Calculations on Cs3AuPb4 (space group Pmmn) with r2SCAN meta-GGA yield a net moment of 0.00 μB/atom.
Calculations on KAs (space group P212121) with r2SCAN meta-GGA yield a net moment of 0.00 μB/atom.
Calculations on KVBr3 (space group P63/mmc) with r2SCAN+U+rVV10 yield a net moment of 0.00 μB/atom.
Calculations on SrCu2SiP3 (space group P42/mmc) with r2SCAN meta-GGA yield a net moment of 0.00 μB/atom.
With r2SCAN meta-GGA, we obtain for Zr5CuBi3 (space group P63/mcm) a net moment of 0.00 μB/atom.
With r2SCAN+rVV10, we obtain for PbCl2·2H2O (space group P1) a net moment of 0.00 μB/atom.
Calculations on LaLuO3 (space group P21/m) with HSE06 hybrid DFT yield a net moment of 0.00 μB/atom.
With r2SCAN meta-GGA, we obtain for Cs2K2IrO4 (space group C2/m) a net moment of 0.00 μB/atom.
Calculations on LuCo5 (space group P6/mmm) with DFT (PBE) yield a net moment of 1.20 μB/atom.
With r2SCAN+rVV10, we obtain for La2NiVO6 (space group P63/mmc) a net moment of 0.30 μB/atom.
With r2SCAN meta-GGA, we obtain for CaBeVN3 (space group P21/c) a net moment of 0.00 μB/atom.
With r2SCAN+D4, we obtain for Si3Br7 (space group P-1) a net moment of 0.00 μB/atom.
With PBE+U, we obtain for Li4FeCr3O8 (space group P-4m2) a net moment of 0.00 μB/atom.
Calculations on ZnBeS2 (space group Pna21) with DFT (PBE) yield a net moment of 0.00 μB/atom.
With DFT (PBE), we obtain for MgF2 (space group P42/mmc) a net moment of 0.00 μB/atom.
With DFT (PBE), we obtain for RbAg2VS4 (space group I-42m) a net moment of 0.00 μB/atom.